Relaxed structures from a DFT study of interstitial F at the Si core of the basal 30° Shockley partial in SiC (P63mc)

They can include metastable forms and reference structures, such as a clean host or a free molecule. Learned potentials proposed many of the starting structures, and made any amorphous part.

The defect in the perfect supercell (C448FSi448, charge +1), relaxed in r2SCAN:
897
Lattice="18.6574 -20.1532 -1.5388 18.6574 20.1532 1.5388 0 0 12.3107" pbc="T T T"
F 18.837 -19.197 -1.233
C 17.753 -15.621 0.031
Si 15.972 -15.061 0.008
Si 21.342 -15.061 0.015
C 15.982 -13.188 0.001
C 21.33 -13.188 0.009
Si 14.206 -12.574 0.001
Si 19.552 -12.56 0.007
Si 24.878 -12.59 0.001
C 14.212 -10.685 0
C 19.548 -10.675 0.002
C 24.877 -10.696 0
Si 10.662 -10.075 0
Si 15.99 -10.06 0.002
Si 21.327 -10.059 0.002
Si 26.655 -10.075 0
C 10.663 -8.187 0
C 15.992 -8.176 0.001
C 21.326 -8.175 0.001
C 26.655 -8.187 0
Si 7.112 -7.565 0
Si 12.439 -7.552 0.001
Si 28.431 -7.559 0
Si 17.769 -7.545 0.001
Si 23.103 -7.548 0
C 7.113 -5.669 0
C 12.439 -5.659 0.001
C 17.77 -5.653 0
C 23.102 -5.656 0
C 28.433 -5.664 0
Si 5.339 -5.054 0
Si 10.663 -5.038 0
Si 15.992 -5.032 0
Si 21.325 -5.031 0
Si 26.655 -5.037 0
Si 31.983 -5.049 0
C 5.335 -3.162 0
C 31.986 -3.156 0
C 10.661 -3.15 0
C 15.992 -3.145 0
C 21.325 -3.145 0
C 26.657 -3.149 0
Si 3.56 -2.547 0.002
Si 8.886 -2.521 0
Si 14.215 -2.516 0
Si 19.548 -2.515 0
Si 24.879 -2.517 0
Si 30.207 -2.522 0
C 35.497 -0.73 -0.005
C 3.549 -0.644 0.001
C 8.882 -0.626 0
C 14.214 -0.623 0
C 19.548 -0.622 0
C 24.881 -0.623 0
C 30.216 -0.625 -0.001
Si 5.331 -0.005 0
Si 10.661 -0.001 0
Si 15.992 0 0
Si 21.325 0 0
Si 26.657 -0.001 0
Si 31.991 -0.002 -0.001
Si 17.723 -17.468 0.062
C 18.657 -18.263 1.503
Si 20.431 -17.618 1.531
C 15.105 -15.733 1.538
C 20.432 -15.718 1.533
C 13.328 -13.221 1.539
C 18.664 -13.187 1.549
C 23.989 -13.221 1.54
Si 16.88 -12.571 1.543
Si 22.219 -12.572 1.547
C 11.551 -10.698 1.54
C 16.881 -10.683 1.54
C 22.215 -10.683 1.543
Si 13.325 -10.068 1.541
Si 18.659 -10.058 1.542
Si 23.992 -10.067 1.54
C 7.999 -8.192 1.54
C 13.327 -8.182 1.54
C 18.658 -8.174 1.54
C 23.991 -8.181 1.539
C 29.319 -8.191 1.539
Si 9.775 -7.558 1.54
Si 25.768 -7.553 1.539
Si 15.103 -7.548 1.54
Si 20.436 -7.545 1.54
C 9.775 -5.663 1.539
C 15.104 -5.656 1.54
C 20.436 -5.653 1.539
C 25.768 -5.66 1.539
C 31.097 -5.669 1.539
Si 8 -5.043 1.539
Si 13.327 -5.035 1.54
Si 18.658 -5.031 1.539
Si 23.991 -5.034 1.539
Si 29.319 -5.042 1.539
C 7.997 -3.153 1.539
C 29.322 -3.152 1.538
C 13.326 -3.147 1.539
C 18.659 -3.144 1.539
C 23.991 -3.147 1.539
Si 6.223 -2.525 1.54
Si 11.55 -2.518 1.539
Si 16.881 -2.515 1.539
Si 22.214 -2.515 1.539
Si 27.544 -2.519 1.538
Si 32.866 -2.529 1.543
C 6.216 -0.628 1.538
C 11.548 -0.624 1.539
C 16.881 -0.622 1.539
C 22.215 -0.622 1.539
C 27.548 -0.624 1.538
C 32.885 -0.626 1.538
Si 2.659 -0.029 1.534
Si 7.996 -0.002 1.538
Si 13.326 0 1.539
Si 18.659 0 1.539
Si 23.991 0 1.538
Si 29.323 -0.001 1.538
Si 34.665 -0.013 1.541
C 2.635 1.891 1.519
C 7.991 1.887 1.538
C 13.325 1.887 1.539
C 18.658 1.888 1.539
C 23.992 1.888 1.538
C 29.325 1.888 1.537
C 34.673 1.895 1.525
Si 4.437 2.519 1.539
Si 9.771 2.518 1.538
Si 15.103 2.517 1.539
Si 20.436 2.517 1.539
Si 25.768 2.518 1.538
Si 31.098 2.521 1.536
C 4.441 4.419 1.541
C 9.77 4.413 1.539
C 15.102 4.411 1.539
C 20.436 4.411 1.539
C 25.769 4.412 1.539
C 31.1 4.416 1.538
Si 7.996 5.039 1.539
Si 13.326 5.034 1.539
Si 18.658 5.032 1.539
Si 23.991 5.034 1.539
Si 29.32 5.039 1.538
C 7.995 6.927 1.539
C 13.326 6.922 1.539
C 18.659 6.92 1.539
C 23.991 6.922 1.539
C 29.321 6.927 1.539
Si 16.881 7.548 1.539
Si 22.214 7.549 1.539
Si 11.549 7.553 1.539
Si 27.543 7.556 1.539
C 11.549 9.448 1.539
C 16.881 9.443 1.539
C 22.215 9.443 1.539
C 27.544 9.45 1.539
Si 13.326 10.067 1.539
Si 18.659 10.06 1.539
Si 23.992 10.065 1.538
C 18.659 11.95 1.539
C 13.325 11.956 1.539
C 23.994 11.952 1.538
Si 15.101 12.578 1.539
Si 20.436 12.575 1.539
C 15.102 14.473 1.539
C 20.437 14.474 1.539
Si 18.658 15.083 1.538
C 18.66 17.014 1.541
Si 16.81 17.539 1.538
Si 18.665 19.467 1.549
Si 18.664 -15.061 1.562
C 0.93 -0.809 1.61
Si 17.774 -17.634 3.071
C 17.774 -15.734 3.078
Si 15.994 -15.107 3.079
Si 21.326 -15.103 3.079
C 15.995 -13.219 3.078
C 21.325 -13.214 3.08
Si 14.216 -12.589 3.078
Si 19.552 -12.57 3.086
Si 24.88 -12.591 3.078
C 14.217 -10.695 3.078
C 19.55 -10.682 3.082
C 24.878 -10.697 3.078
Si 10.662 -10.076 3.078
Si 15.992 -10.065 3.08
Si 21.327 -10.06 3.081
Si 26.655 -10.075 3.078
C 10.663 -8.188 3.079
C 15.992 -8.179 3.079
C 21.325 -8.176 3.079
C 26.655 -8.187 3.078
Si 7.112 -7.564 3.079
Si 12.439 -7.553 3.079
Si 28.431 -7.559 3.078
Si 17.769 -7.545 3.079
Si 23.103 -7.549 3.078
C 7.112 -5.668 3.079
C 12.439 -5.66 3.078
C 17.769 -5.654 3.078
C 23.102 -5.656 3.078
C 28.432 -5.664 3.077
Si 5.337 -5.051 3.079
Si 10.663 -5.038 3.078
Si 15.992 -5.032 3.078
Si 21.325 -5.031 3.078
Si 26.655 -5.037 3.077
Si 31.982 -5.049 3.079
C 5.337 -3.159 3.08
C 31.984 -3.157 3.079
C 10.661 -3.15 3.078
C 15.992 -3.145 3.078
C 21.325 -3.145 3.078
C 26.657 -3.149 3.077
Si 3.565 -2.535 3.083
Si 8.886 -2.521 3.078
Si 14.215 -2.516 3.078
Si 19.548 -2.515 3.078
Si 24.879 -2.517 3.077
Si 30.207 -2.522 3.078
C 3.553 -0.631 3.074
C 8.882 -0.625 3.078
C 14.214 -0.623 3.078
C 19.548 -0.622 3.078
C 24.881 -0.623 3.077
C 30.214 -0.626 3.076
C 35.543 -0.645 3.075
Si 5.331 -0.004 3.077
Si 10.66 -0.001 3.078
Si 15.992 0 3.078
Si 21.325 0 3.078
Si 26.657 -0.001 3.077
Si 31.988 -0.003 3.077
C 5.323 1.887 3.075
C 10.658 1.887 3.077
C 15.992 1.887 3.078
C 21.325 1.888 3.077
C 26.659 1.888 3.077
C 31.991 1.887 3.074
Si 7.105 2.52 3.076
Si 12.437 2.518 3.078
Si 17.769 2.517 3.078
Si 23.102 2.517 3.077
Si 28.434 2.519 3.077
Si 33.761 2.522 3.075
C 7.106 4.415 3.078
C 12.436 4.412 3.078
C 17.769 4.41 3.078
C 23.103 4.411 3.078
C 28.435 4.413 3.077
Si 5.334 5.044 3.08
Si 10.661 5.036 3.078
Si 15.992 5.032 3.078
Si 21.325 5.032 3.078
Si 26.656 5.036 3.078
Si 31.982 5.044 3.079
C 10.66 6.924 3.078
C 15.992 6.92 3.078
C 21.325 6.92 3.078
C 26.657 6.924 3.078
Si 19.548 7.548 3.078
Si 8.885 7.558 3.078
Si 14.215 7.55 3.078
Si 24.879 7.552 3.078
Si 30.207 7.561 3.079
C 14.215 9.445 3.078
C 19.548 9.442 3.078
C 24.88 9.446 3.078
C 8.884 9.452 3.078
Si 10.662 10.073 3.078
Si 15.992 10.063 3.078
Si 21.326 10.062 3.078
Si 26.656 10.072 3.078
C 15.992 11.953 3.079
C 21.327 11.952 3.078
Si 12.438 12.588 3.078
Si 17.77 12.574 3.077
Si 23.109 12.575 3.078
C 17.769 14.473 3.078
C 23.115 14.465 3.078
Si 15.984 15.077 3.086
Si 21.343 15.067 3.082
C 21.356 16.942 3.084
C 15.979 16.961 3.094
Si 19.591 17.502 3.153
C 18.66 -18.268 4.609
Si 20.436 -17.63 4.612
C 15.109 -15.738 4.617
C 20.436 -15.734 4.616
Si 18.662 -15.106 4.618
C 13.33 -13.225 4.617
C 18.661 -13.217 4.618
C 23.99 -13.222 4.616
Si 16.883 -12.585 4.617
Si 22.216 -12.584 4.617
C 11.552 -10.7 4.617
C 16.883 -10.692 4.617
C 22.214 -10.691 4.617
Si 13.327 -10.072 4.617
Si 18.659 -10.061 4.618
Si 23.992 -10.07 4.617
C 7.999 -8.192 4.617
C 13.328 -8.184 4.617
C 18.658 -8.176 4.617
C 23.99 -8.183 4.616
C 29.319 -8.191 4.616
Si 9.775 -7.558 4.617
Si 25.767 -7.554 4.616
Si 15.103 -7.549 4.617
Si 20.435 -7.545 4.617
C 9.774 -5.663 4.617
C 15.104 -5.656 4.617
C 20.435 -5.654 4.617
C 25.767 -5.66 4.616
C 31.095 -5.668 4.617
Si 7.999 -5.042 4.617
Si 13.327 -5.035 4.617
Si 18.658 -5.031 4.617
Si 23.99 -5.034 4.616
Si 29.319 -5.042 4.616
C 7.997 -3.152 4.617
C 29.321 -3.152 4.616
C 13.326 -3.147 4.617
C 18.659 -3.144 4.617
C 23.991 -3.147 4.616
Si 6.223 -2.523 4.618
Si 11.55 -2.518 4.617
Si 16.881 -2.515 4.617
Si 22.214 -2.515 4.616
Si 27.543 -2.519 4.616
Si 32.872 -2.527 4.617
C 0.885 -0.632 4.616
C 6.216 -0.627 4.616
C 11.548 -0.624 4.617
C 16.881 -0.622 4.617
C 22.215 -0.622 4.616
C 27.547 -0.625 4.616
C 32.877 -0.629 4.615
Si 2.663 -0.003 4.613
Si 7.995 -0.002 4.616
Si 13.326 0 4.617
Si 18.659 0 4.617
Si 23.991 0 4.616
Si 29.322 -0.002 4.615
Si 34.651 -0.007 4.615
C 2.659 1.889 4.608
C 7.991 1.887 4.615
C 13.325 1.887 4.616
C 18.658 1.888 4.616
C 23.992 1.888 4.616
C 29.325 1.887 4.615
C 34.656 1.886 4.61
Si 4.44 2.522 4.615
Si 9.771 2.518 4.616
Si 15.103 2.517 4.616
Si 20.436 2.517 4.616
Si 25.768 2.518 4.616
Si 31.099 2.52 4.615
C 4.441 4.417 4.616
C 9.771 4.413 4.617
C 15.102 4.411 4.616
C 20.436 4.41 4.616
C 25.769 4.412 4.616
C 31.099 4.414 4.617
Si 7.997 5.039 4.617
Si 13.326 5.034 4.616
Si 18.658 5.032 4.616
Si 23.991 5.034 4.616
Si 29.32 5.038 4.617
C 7.997 6.927 4.617
C 13.326 6.922 4.616
C 18.659 6.92 4.617
C 23.991 6.922 4.617
C 29.322 6.926 4.617
Si 16.881 7.548 4.617
Si 22.214 7.549 4.617
Si 11.55 7.553 4.616
Si 27.544 7.556 4.617
C 11.549 9.448 4.616
C 16.881 9.442 4.617
C 22.215 9.444 4.617
C 27.544 9.45 4.617
Si 13.326 10.067 4.617
Si 18.659 10.061 4.617
Si 23.992 10.066 4.618
C 13.325 11.956 4.617
C 18.658 11.95 4.618
C 23.993 11.954 4.619
Si 15.101 12.577 4.62
Si 20.438 12.573 4.62
C 15.1 14.47 4.623
C 20.438 14.466 4.62
Si 18.654 15.065 4.633
C 18.648 16.941 4.647
Si 16.881 17.605 4.62
Si 18.657 20.123 4.608
Si 17.771 -17.634 6.145
C 17.775 -15.736 6.158
Si 15.995 -15.109 6.156
Si 21.327 -15.103 6.153
C 15.995 -13.221 6.156
C 21.325 -13.215 6.154
Si 14.216 -12.59 6.155
Si 19.551 -12.576 6.152
Si 24.88 -12.59 6.154
C 14.217 -10.696 6.156
C 19.549 -10.685 6.154
C 24.878 -10.697 6.155
Si 10.663 -10.076 6.155
Si 15.992 -10.066 6.155
Si 21.326 -10.061 6.153
Si 26.655 -10.075 6.155
C 10.663 -8.188 6.155
C 15.992 -8.18 6.155
C 21.324 -8.177 6.155
C 26.655 -8.187 6.155
Si 7.11 -7.562 6.156
Si 12.439 -7.553 6.155
Si 28.431 -7.559 6.155
Si 17.769 -7.545 6.155
Si 23.102 -7.549 6.155
C 7.109 -5.666 6.156
C 12.439 -5.66 6.155
C 17.769 -5.654 6.155
C 23.102 -5.656 6.155
C 28.431 -5.664 6.155
Si 5.334 -5.045 6.155
Si 10.663 -5.038 6.156
Si 15.992 -5.032 6.155
Si 21.325 -5.032 6.155
Si 26.655 -5.038 6.155
Si 31.982 -5.047 6.155
C 5.331 -3.154 6.155
C 31.985 -3.156 6.155
C 10.662 -3.15 6.156
C 15.992 -3.145 6.155
C 21.325 -3.145 6.155
C 26.656 -3.149 6.155
Si 3.556 -2.525 6.155
Si 8.886 -2.52 6.156
Si 14.215 -2.516 6.155
Si 19.548 -2.515 6.155
Si 24.879 -2.517 6.155
Si 30.207 -2.522 6.155
C 3.549 -0.626 6.155
C 8.881 -0.625 6.156
C 14.214 -0.623 6.155
C 19.548 -0.622 6.155
C 24.881 -0.623 6.155
C 30.212 -0.627 6.154
C 35.539 -0.632 6.153
Si 5.329 -0.002 6.155
Si 10.66 -0.001 6.155
Si 15.992 0 6.155
Si 21.325 0 6.155
Si 26.657 -0.001 6.155
Si 31.986 -0.003 6.154
C 5.325 1.888 6.154
C 10.658 1.887 6.155
C 15.991 1.887 6.155
C 21.325 1.888 6.155
C 26.659 1.887 6.155
C 31.99 1.886 6.153
Si 7.106 2.52 6.154
Si 12.437 2.518 6.155
Si 17.769 2.517 6.155
Si 23.102 2.517 6.155
Si 28.434 2.519 6.154
Si 33.763 2.519 6.152
C 7.106 4.414 6.155
C 12.437 4.411 6.155
C 17.769 4.41 6.155
C 23.103 4.411 6.155
C 28.435 4.413 6.155
Si 5.332 5.043 6.155
Si 10.661 5.036 6.155
Si 15.992 5.032 6.155
Si 21.325 5.032 6.155
Si 26.656 5.036 6.155
Si 31.987 5.041 6.155
C 10.661 6.924 6.155
C 15.992 6.92 6.155
C 21.325 6.92 6.155
C 26.657 6.924 6.155
Si 14.215 7.55 6.155
Si 19.548 7.547 6.155
Si 8.886 7.558 6.155
Si 24.879 7.552 6.156
Si 30.209 7.559 6.155
C 14.214 9.444 6.155
C 19.548 9.442 6.155
C 24.88 9.446 6.156
C 8.885 9.452 6.155
Si 10.662 10.073 6.155
Si 15.991 10.061 6.156
Si 21.326 10.063 6.156
Si 26.656 10.072 6.156
C 15.991 11.948 6.157
C 21.326 11.952 6.157
Si 12.437 12.589 6.155
Si 17.767 12.571 6.16
Si 23.103 12.585 6.156
C 17.763 14.462 6.165
C 23.102 14.482 6.156
Si 15.99 15.095 6.159
Si 21.326 15.099 6.157
C 15.991 16.989 6.157
C 21.324 16.993 6.156
Si 19.547 17.616 6.163
C 18.659 -18.27 7.7
Si 20.434 -17.62 7.692
C 15.108 -15.737 7.697
C 20.435 -15.722 7.698
Si 18.665 -15.078 7.682
C 13.329 -13.223 7.694
C 18.662 -13.2 7.69
C 23.989 -13.22 7.693
Si 16.881 -12.577 7.692
Si 22.219 -12.572 7.686
C 11.552 -10.699 7.694
C 16.882 -10.687 7.694
C 22.215 -10.683 7.69
Si 13.326 -10.07 7.693
Si 18.659 -10.059 7.692
Si 23.992 -10.067 7.693
C 7.998 -8.191 7.694
C 13.327 -8.183 7.694
C 18.658 -8.175 7.693
C 23.991 -8.181 7.694
C 29.319 -8.191 7.694
Si 9.775 -7.558 7.694
Si 25.768 -7.553 7.694
Si 15.103 -7.549 7.693
Si 20.436 -7.545 7.694
C 9.774 -5.663 7.694
C 15.104 -5.656 7.694
C 20.436 -5.654 7.694
C 25.768 -5.66 7.694
C 31.095 -5.669 7.693
Si 7.999 -5.042 7.694
Si 13.327 -5.035 7.694
Si 18.658 -5.031 7.694
Si 23.991 -5.034 7.694
Si 29.318 -5.042 7.694
C 7.997 -3.152 7.694
C 29.32 -3.152 7.693
C 13.326 -3.147 7.694
C 18.659 -3.144 7.694
C 23.991 -3.147 7.694
Si 6.222 -2.523 7.693
Si 11.55 -2.518 7.694
Si 16.881 -2.515 7.694
Si 22.214 -2.515 7.694
Si 27.543 -2.519 7.693
Si 32.871 -2.527 7.692
C 0.884 -0.631 7.697
C 6.214 -0.626 7.695
C 11.548 -0.624 7.694
C 16.881 -0.622 7.694
C 22.215 -0.622 7.694
C 27.547 -0.625 7.694
C 32.876 -0.63 7.693
Si 2.663 -0.002 7.696
Si 7.995 -0.001 7.694
Si 13.326 0 7.694
Si 18.659 0 7.694
Si 23.991 0 7.694
Si 29.322 -0.002 7.693
Si 34.648 -0.008 7.69
C 2.661 1.89 7.695
C 7.991 1.887 7.694
C 13.325 1.887 7.694
C 18.658 1.887 7.694
C 23.992 1.887 7.694
C 29.324 1.887 7.693
C 34.654 1.884 7.692
Si 4.441 2.522 7.692
Si 9.771 2.518 7.694
Si 15.103 2.517 7.694
Si 20.436 2.517 7.694
Si 25.768 2.518 7.694
Si 31.098 2.519 7.692
C 4.442 4.417 7.694
C 9.771 4.413 7.694
C 15.102 4.411 7.694
C 20.436 4.41 7.694
C 25.769 4.412 7.694
C 31.101 4.414 7.694
Si 7.997 5.039 7.693
Si 13.326 5.033 7.694
Si 18.658 5.032 7.694
Si 23.991 5.033 7.694
Si 29.321 5.038 7.694
C 7.997 6.927 7.694
C 13.326 6.921 7.694
C 18.659 6.919 7.694
C 23.991 6.921 7.694
C 29.322 6.926 7.694
Si 16.881 7.547 7.694
Si 22.214 7.549 7.694
Si 11.55 7.554 7.694
Si 27.544 7.556 7.694
C 11.549 9.448 7.694
C 16.882 9.441 7.694
C 22.215 9.443 7.695
C 27.545 9.45 7.694
Si 13.326 10.068 7.694
Si 18.66 10.06 7.695
Si 23.991 10.068 7.694
C 18.66 11.948 7.695
C 13.325 11.957 7.694
C 23.991 11.958 7.695
Si 15.102 12.581 7.694
Si 20.436 12.581 7.695
C 15.101 14.478 7.694
C 20.435 14.479 7.695
Si 18.657 15.094 7.695
C 18.656 16.989 7.696
Si 16.88 17.622 7.693
Si 18.656 20.147 7.693
Si 17.727 -17.541 9.155
C 17.766 -15.669 9.223
Si 15.981 -15.079 9.232
Si 21.343 -15.06 9.217
C 15.988 -13.201 9.233
C 21.331 -13.188 9.223
Si 14.21 -12.58 9.233
Si 19.551 -12.562 9.227
Si 24.879 -12.59 9.232
C 14.214 -10.689 9.233
C 19.548 -10.677 9.231
C 24.877 -10.696 9.233
Si 10.662 -10.075 9.232
Si 15.99 -10.061 9.232
Si 21.327 -10.059 9.231
Si 26.655 -10.075 9.233
C 10.663 -8.187 9.233
C 15.992 -8.177 9.232
C 21.325 -8.175 9.233
C 26.655 -8.187 9.233
Si 7.111 -7.563 9.233
Si 12.439 -7.552 9.232
Si 28.431 -7.559 9.233
Si 17.769 -7.545 9.233
Si 23.103 -7.548 9.233
C 7.111 -5.667 9.233
C 12.439 -5.659 9.233
C 17.77 -5.653 9.233
C 23.102 -5.656 9.233
C 28.432 -5.664 9.233
Si 5.336 -5.048 9.232
Si 10.662 -5.038 9.233
Si 15.992 -5.032 9.233
Si 21.325 -5.032 9.233
Si 26.655 -5.037 9.233
Si 31.982 -5.049 9.231
C 5.334 -3.156 9.232
C 31.983 -3.158 9.23
C 10.661 -3.15 9.233
C 15.992 -3.145 9.233
C 21.325 -3.145 9.233
C 26.657 -3.149 9.233
Si 3.563 -2.529 9.229
Si 8.885 -2.52 9.233
Si 14.215 -2.516 9.233
Si 19.548 -2.515 9.233
Si 24.879 -2.517 9.233
Si 30.206 -2.523 9.231
C 3.547 -0.625 9.24
C 8.881 -0.625 9.233
C 14.214 -0.623 9.233
C 19.548 -0.622 9.233
C 24.881 -0.623 9.233
C 30.212 -0.627 9.233
C 35.539 -0.643 9.231
Si 5.33 -0.002 9.234
Si 10.66 -0.001 9.233
Si 15.992 0 9.233
Si 21.325 0 9.233
Si 26.657 -0.001 9.233
Si 31.986 -0.004 9.231
C 5.324 1.888 9.232
C 10.658 1.887 9.233
C 15.991 1.887 9.233
C 21.325 1.888 9.233
C 26.659 1.887 9.233
C 31.988 1.886 9.232
Si 7.106 2.52 9.233
Si 12.437 2.518 9.233
Si 17.769 2.517 9.233
Si 23.102 2.517 9.233
Si 28.434 2.519 9.232
Si 33.757 2.518 9.228
C 7.107 4.415 9.232
C 12.436 4.411 9.233
C 17.769 4.41 9.233
C 23.102 4.411 9.233
C 28.435 4.413 9.233
Si 5.335 5.045 9.229
Si 10.661 5.036 9.233
Si 15.992 5.032 9.233
Si 21.325 5.032 9.233
Si 26.656 5.036 9.233
Si 31.984 5.042 9.233
C 10.66 6.924 9.233
C 15.992 6.92 9.233
C 21.325 6.92 9.233
C 26.657 6.924 9.233
Si 14.215 7.55 9.233
Si 19.548 7.548 9.233
Si 8.885 7.558 9.233
Si 24.879 7.552 9.233
Si 30.208 7.56 9.232
C 14.214 9.444 9.233
C 19.549 9.442 9.234
C 24.88 9.447 9.232
C 8.884 9.452 9.233
Si 10.661 10.073 9.233
Si 15.992 10.062 9.232
Si 21.326 10.064 9.233
Si 26.656 10.073 9.233
C 15.991 11.95 9.232
C 21.326 11.953 9.232
Si 12.437 12.589 9.232
Si 17.768 12.574 9.23
Si 23.103 12.586 9.233
C 17.765 14.468 9.228
C 23.102 14.483 9.233
Si 15.99 15.096 9.23
Si 21.326 15.101 9.232
C 15.991 16.989 9.23
C 21.324 16.995 9.233
Si 19.548 17.62 9.226
C 0.907 -0.73 10.732
C 18.651 -17.75 10.757
Si 20.515 -17.467 10.761
C 15.111 -15.723 10.774
C 20.471 -15.62 10.771
Si 18.663 -15.041 10.778
C 13.327 -13.218 10.772
C 18.659 -13.176 10.772
C 23.987 -13.22 10.772
Si 16.874 -12.562 10.772
Si 22.217 -12.571 10.772
C 11.55 -10.698 10.772
C 16.879 -10.677 10.772
C 22.214 -10.683 10.772
Si 13.324 -10.066 10.772
Si 18.659 -10.056 10.772
Si 23.992 -10.067 10.772
C 7.999 -8.192 10.771
C 13.327 -8.18 10.772
C 18.659 -8.173 10.772
C 23.991 -8.18 10.772
C 29.319 -8.191 10.772
Si 9.775 -7.558 10.772
Si 25.768 -7.553 10.772
Si 15.103 -7.547 10.772
Si 20.437 -7.545 10.772
C 9.775 -5.663 10.772
C 15.104 -5.655 10.772
C 20.436 -5.653 10.772
C 25.768 -5.66 10.772
C 31.097 -5.668 10.771
Si 7.999 -5.043 10.772
Si 13.327 -5.035 10.772
Si 18.659 -5.031 10.772
Si 23.991 -5.034 10.772
Si 29.319 -5.042 10.772
C 7.997 -3.153 10.772
C 29.322 -3.152 10.772
C 13.326 -3.147 10.772
C 18.659 -3.144 10.772
C 23.991 -3.147 10.772
Si 6.223 -2.525 10.772
Si 11.55 -2.518 10.772
Si 16.881 -2.515 10.772
Si 22.214 -2.515 10.772
Si 27.544 -2.519 10.772
Si 32.864 -2.531 10.767
C 6.216 -0.628 10.773
C 11.548 -0.624 10.772
C 16.881 -0.622 10.772
C 22.215 -0.622 10.772
C 27.547 -0.625 10.772
C 32.881 -0.63 10.77
Si 2.661 -0.012 10.784
Si 7.995 -0.002 10.772
Si 13.326 0 10.772
Si 18.659 0 10.772
Si 23.991 0 10.772
Si 29.323 -0.001 10.771
Si 34.658 -0.02 10.765
C 2.643 1.896 10.782
C 7.991 1.887 10.772
C 13.325 1.887 10.772
C 18.658 1.887 10.772
C 23.992 1.888 10.771
C 29.325 1.887 10.771
C 34.66 1.882 10.775
Si 4.442 2.523 10.768
Si 9.771 2.518 10.772
Si 15.103 2.517 10.772
Si 20.436 2.517 10.772
Si 25.768 2.518 10.771
Si 31.098 2.521 10.771
C 4.442 4.421 10.769
C 9.77 4.413 10.772
C 15.102 4.411 10.772
C 20.436 4.41 10.772
C 25.769 4.412 10.771
C 31.1 4.415 10.772
Si 7.996 5.039 10.772
Si 13.326 5.034 10.772
Si 18.658 5.032 10.772
Si 23.991 5.034 10.771
Si 29.32 5.039 10.772
C 7.995 6.927 10.772
C 13.326 6.922 10.772
C 18.659 6.92 10.772
C 23.991 6.922 10.771
C 29.321 6.927 10.771
Si 16.881 7.548 10.772
Si 22.214 7.549 10.772
Si 11.549 7.553 10.772
Si 27.544 7.556 10.771
C 11.549 9.448 10.772
C 16.881 9.442 10.772
C 22.215 9.444 10.772
C 27.544 9.45 10.771
Si 13.326 10.067 10.772
Si 18.659 10.061 10.772
Si 23.992 10.067 10.771
C 13.325 11.956 10.771
C 18.659 11.952 10.771
C 23.992 11.956 10.77
Si 15.101 12.577 10.768
Si 20.438 12.576 10.77
C 15.1 14.471 10.765
C 20.437 14.472 10.77
Si 18.656 15.076 10.761
C 18.651 16.959 10.751
Si 16.878 17.608 10.766
Si 18.649 20.133 10.774
Si 19.583 17.539 12.249
C 5.322 1.887 12.31
C 10.658 1.887 12.311
C 15.992 1.887 12.311
C 21.325 1.888 12.31
C 26.658 1.888 12.31
C 31.994 1.889 12.309
Si 7.105 2.519 12.31
Si 12.437 2.518 12.311
Si 17.769 2.517 12.311
Si 23.102 2.517 12.31
Si 28.433 2.519 12.31
Si 33.763 2.533 12.308
C 7.105 4.414 12.31
C 12.436 4.412 12.311
C 17.769 4.41 12.311
C 23.103 4.411 12.31
C 28.434 4.413 12.31
Si 5.332 5.045 12.311
Si 10.66 5.036 12.311
Si 15.992 5.032 12.311
Si 21.325 5.032 12.31
Si 26.656 5.036 12.31
Si 31.983 5.047 12.311
C 10.66 6.924 12.311
C 15.992 6.92 12.311
C 21.325 6.92 12.31
C 26.657 6.924 12.31
Si 19.548 7.548 12.31
Si 8.885 7.558 12.311
Si 14.215 7.55 12.311
Si 24.879 7.552 12.31
Si 30.206 7.562 12.31
C 14.215 9.445 12.31
C 19.548 9.442 12.311
C 24.88 9.446 12.31
C 8.884 9.452 12.311
Si 10.661 10.073 12.311
Si 15.992 10.063 12.31
Si 21.326 10.063 12.311
Si 26.656 10.072 12.31
C 15.992 11.953 12.31
C 21.327 11.953 12.31
Si 12.438 12.588 12.31
Si 17.77 12.575 12.311
Si 23.107 12.579 12.311
C 17.769 14.475 12.31
C 23.11 14.472 12.311
Si 15.983 15.077 12.302
Si 21.337 15.077 12.307
C 15.978 16.96 12.293
C 21.345 16.961 12.306
